When zinc blende AlN with Be on 8.33% of the cation sites and Ti on 8.33% of the cation sites (stress-free, one quasi-random Al40Be4Ti4N48 cell) is calculated with r2SCAN+rVV10 (remark: not checked against measurements), the energy relative to the wurtzite phase is 35.0 meV per formula unit.
We ran LAK on r2SCAN geometries on a Zn atom (bonded to 4 O; 3.32 Å from the defect) (the lower in coupling of 2 such) at an O vacancy holding one H (charge -1; as H on metal; the missing O was bonded to 2 In and 1 Ga; nearest metals Ga at 1.6 Å, In at 1.7 Å, In at 2.4 Å, Zn at 3.3 Å and Zn at 3.7 Å) in amorphous indium gallium zinc oxide with an atomic ratio of In:Ga:Zn = 5:1:6 (remark: such values missed their lab check; a learned potential made the glass; it may ionize in a larger cell; metals trap two of the electrons, and in HSE06 such forms are almost never as stable as charge +1) and found that its ⁶⁷Zn quadrupolar coupling constant C_Q is 23.6 MHz.